When CH3/Mo(321) with 1.8 acac nm⁻² preadsorbed (1.67 nm² cell, acac: acetylacetonate) is calculated with RPBE//rev-vdW-DF2 (remark: the same calculation in rev-vdW-DF2 missed its lab check on clean surfaces; the layer has a lower arrangement that the search missed; the clean surface's cell may differ in width), the shift in adsorption energy vs. the clean surface (positive if weaker) is 0.11 eV.
We ran rev-vdW-DF2 on HCOO adsorbed on the MeCp-precovered Rh(211) surface (1.7 MeCp/nm²) (1.78 nm² cell) (remark: this method missed its lab check on clean surfaces; the layer has a lower arrangement that the search missed; the clean surface's cell may differ in width) and found that its shift in adsorption energy vs. the clean surface (positive if weaker) is -0.13 eV.